Computed values

DFT-PBEsol predicts that CuPt (space group P4/mmm) (remark: doubtful) has a density of states N(E) averaged over approximately EF ± 0.4 eV of 0.832 states/eV per atom.
r2SCAN+rVV10 predicts that the (010) surface of HfZrH4 (space group C2/m) (3.5 Å film) has a calculated band-gap energy of 0.0 eV.